Computed values

Calculations on a surface Ir atom (bonded to 9 Ir, and to Si of the adsorbate; 1.2 Å below the adsorbate-free surface's top heavy atom) beside reacted SiBr4 (split into Br2Si (on Ir and O) and 2 × Br (on Ir)) on Ir(111) with a quarter monolayer of O adsorbed at fcc hollows in a (2×2) pattern (coverage 0.98 per nm²) with RPBE ΔSCF on r2SCAN+rVV10 geometries (remark: its lab check passed, but had no case like this; other products may be lower) yield an E_B(Ir 4f7/2) (E_F = 0, calibrated to one experimental line) of 60.53 eV and an Ir 4f7/2 BE shift from the substrate signal of -0.28 eV.